amorphous InGaZnO$_4$ generated with a cooling rate of 270 K/ps, O atom (bonded to 2 In, 1 Ga and 1 Zn at 1.89 to 2.24 Å), no defects, quench #8 / LAK on r2SCAN geometries (remark: such values missed their lab check; a learned potential made the glass) / NQCC C_Q for ¹⁷O: -3.08 MHz